A P-on-Se substitution (site 2 of 3) in ordered ReS0.5Se1.5 (P-1) (1 in 18) was studied in rVV10, where its energy of substitution equals 1.04 eV. Zn2HgS3 (P2_1) was studied in DFT (r2SCAN), where its ΔEf equals -0.72 eV/atom. Within rev-vdW-DF2, a free-standing 2D crystal of Sn3GeS4Se4 is found to have an E_vac − E_VBM of 6.14 eV. Within DFT (PBEsol), a neutral Mo vacancy (next to 6 Mo and 2 W) in W5Mo3 (Pmm2) (32-atom cell, W-rich) is found to have a formation energy of 3.38 eV. A vanadium-on-Ga substitution in GaTi2C MAX phase (12.5% V) was studied in hybrid DFT (HSE06), where its electronic DOS in a window of about ±0.4 eV centered on the Fermi energy equals 0.340 states/eV per atom, its spin polarization near the Fermi level equals 3.03 %, its net spin magnetic moment per cell equals 3.02 Bohr magnetons and its max. atomic spin moment ms equals 2.444 Bohr magnetons. A free-standing 2D crystal of Sb6SSe3Te5 (Cm) (1 layer) was studied in DFT-LDA (remark: doubtful: it includes the strain energy of another functional's geometry), where its ΔEf equals -0.11 eV/atom. Within DFT (r2SCAN), a Sb-on-Ag substitution (site 1 of 2) in Ag3PSe4 (Pmn2_1) (1 in 12) is found to have an energy of substitution of 0.72 eV. Ag3AuLa3 (100) (Imm2) (7.4 Å film) was studied in optPBE-vdW, where its work function φ equals 3.29 eV. Within DFT (r2SCAN), Mo2VC2 (11-20) (R-3m) (10.3 Å film) is found to have a work function φ of 4.12 eV. TiLaNaO4 (P4/nmm) was studied in r2SCAN+D3(BJ), where its volume equals 13.1 A^3/atom. Within HSEsol, a neutral Hf monovacancy in IrZr3Hf3Sb2 (P31m) (27-atom cell) is found to have an electronic DOS in a window of about ±0.4 eV centered on the Fermi energy of 0.558 states/eV per atom. Within DFT (PBEsol), TaTi4C5 (I4/m) (remark: without LO-TO splitting) is found to have an ω_max(Γ) of 706 cm⁻¹. Within DFT (r2SCAN), Pt2Te (0001) (P6_3/mmc) (13.0 Å film) is found to have a work function φ of 4.94 eV. PtMg2 (101) (I4/mcm) (18.9 Å film) was studied in hybrid DFT (HSE06) (remark: doubtful), where its electronic DOS in a window of about ±0.2 eV centered on the Fermi energy equals 0.283 states/eV per atom. VMoWSe6 (Cm) was studied in r2SCAN+D3(BJ), where its average interlayer spacing equals 6.431 angstrom. Within DFT (PBEsol), NbTiZr2N4 (P-6m2) is found to have an electronic DOS in a window of about ±0.4 eV centered on the Fermi energy of 0.370 states/eV per atom. Within hybrid DFT (HSE06), Pd3AsSe (001) (C2/m) (12.8 Å film) is found to have a calculated energy gap of 0.00 eV. In5LiPr (P4/mmm) was studied in DFT (r2SCAN), where its electronic DOS in a window of about ±0.4 eV centered on the Fermi energy equals 0.831 states/eV per atom, its spin polarization near the Fermi level equals 51.53 % and its max. atomic spin moment ms equals 2.350 Bohr magnetons. Within hybrid DFT (HSE06), TbRbS2 (R-3m) is found to have a max. atomic spin moment ms of 5.898 Bohr magnetons. A Sn-on-Mo substitution in MoZrHfN3 (P6_3mc) (1 in 8) was studied in hybrid DFT (HSE06), where its electronic DOS in a window of about ±0.4 eV centered on the Fermi energy equals 0.340 states/eV per atom. A neutral N interstitial in Al5NiCoRu3 (P4mm) (40-atom cell) was studied in r2SCAN+rVV10, where its electronic DOS in a window of about ±0.4 eV centered on the Fermi energy equals 0.423 states/eV per atom. Within DFT (PBEsol), neutral Pt on the Ca site in Pt2YCa (P4/mmm) (32-atom cell, from the pure elements) is found to have a formation energy of 1.73 eV. An As-on-Po substitution in CdBa2PoO6 (Fm-3m) (1 in 4) was studied in AM05 (remark: doubtful: it includes the strain energy of another functional's geometry), where its energy of substitution equals -0.54 eV. Sb substituting for Rh in Ca3CoRhO6 (R-3c) (1 in 4) was studied in DFT (r2SCAN), where its net spin magnetic moment per cell equals 14 Bohr magnetons and its max. atomic spin moment ms equals 2.807 Bohr magnetons.